{"compound": "MnCd2SbO6", "space_group": "C2/m, no. 12", "system": "Bi_{Cd}, 1 in 8", "method": "r²SCAN+rVV10", "remark": "not the ground state", "net μ_spin per cell [μ_B]": 17, "largest atomic spin magnetic moment [μ_B]": 3.806}
{"compound": "Ru3Zr3Ge2Si", "space_group": "P-62m, no. 189", "method": "MACE-MPA-0 (machine-learned potential)", "mean atomic volume [Å³/atom]": 16.4}
{"compound": "gadolinium disulfide (001)", "space_group": "P2_1/c, no. 14", "system": "11.6 Å film", "method": "r²SCAN", "magnetic moment [μB per atom]": 2.33}
{"compound": "Y3SnC", "space_group": "Pm-3m", "system": "In substituting for Sn, 1 in 8", "method": "optPBE-vdW", "DOS within ~0.4 eV of EF [states/eV per atom]": 0.424}
{"compound": "TiLu2MgO6", "space_group": "R-3, no. 148", "method": "r²SCAN+rVV10", "mean atomic volume [Å³/atom]": 11.3}
{"compound": "ordered WS0.5Se1.5", "space_group": "P3m1, no. 156", "system": "Mo_{W} (site 4 of 4), 1 in 12", "method": "r²SCAN", "remark": "doubtful: it includes the strain energy of another functional's geometry", "substitutional energy [eV]": -0.42}
{"compound": "Pd2Co (001)", "space_group": "Immm, no. 71", "system": "4.0 Å film", "method": "r²SCAN", "DOS within ~0.2 eV of EF [states/eV per atom]": 0.734, "degree of spin polarisation around EF [%]": -57.42, "largest atomic spin magnetic moment [μ_B]": 2.319}
{"compound": "BiBa4TeO", "space_group": "P2_1/m, no. 11", "system": "neutral Va_{Ba} (14-fold site), 28-atom cell", "method": "GAM", "DOS within ~0.4 eV of EF [states/eV per atom]": 0.493}
{"compound": "PtNi3Ta8", "space_group": "P422, no. 89", "method": "GGA-PBEsol", "polycrystalline longitudinal elastic wave velocity vl [km s⁻¹]": 4.793, "vt (polycrystal) [km s⁻¹]": 2.458, "θD from the mean sound velocity [K]": 327.0}
{"compound": "Pb4Cd2S3Se3", "space_group": "C2/m", "system": "(010) surface, 12.4 Å film", "method": "MS1", "E_vac − E_CBM [eV]": 3.36}
{"compound": "Cu2PtSc4Mg (10-10)", "space_group": "R-3m, no. 166", "system": "6.7 Å film", "method": "GGA-PBEsol", "vacuum work function [eV]": 3.41}
{"compound": "stannite copper cadmium tin sulfide", "system": "vanadium at the Cd position, 1 in 4", "method": "HSE", "remark": "doubtful: it includes the strain energy of another functional's geometry", "substitutional energy [eV]": 1.05}
{"compound": "WHfO4 (100)", "space_group": "Cmmm, no. 65", "system": "13.5 Å film", "method": "GGA-PBEsol", "vacuum work function [eV]": 4.71}
{"compound": "AgTl3Te2", "space_group": "P21/c", "system": "Cd substituting for Tl (12-fold site), 1 in 12", "method": "LDA", "remark": "doubtful: it includes the strain energy of another functional's geometry", "substitutional energy [eV]": 0.72}
{"compound": "ZnAu2Y3 (110)", "space_group": "P4/mmm, no. 123", "system": "12.6 Å film", "method": "GGA-PBEsol", "vacuum work function [eV]": 3.44}
{"compound": "V3Ti2Si4", "space_group": "P2_1/c, no. 14", "method": "PET-OMat-S (machine-learned potential)", "remark": "without LO-TO splitting", "highest-frequency Γ mode without LO–TO splitting [cm⁻¹]": 499}